First-principles data

1. Ti2TaSe2Te4 in P3m1: rVV10 ΔE_f -0.55 eV/atom
2. Nb3SeS in Cmcm: BEEF-vdW ΔE_f -0.68 eV/atom